Formula	Symmetry	Functional	Lattice constant a [Å]	Lattice constant c [Å]	Density [g/cm³]	Mean distance to the nearest neighbour [Å]
CdZnS2	P3m1	DFT-PBEsol	3.929	6.522	4.607	2.369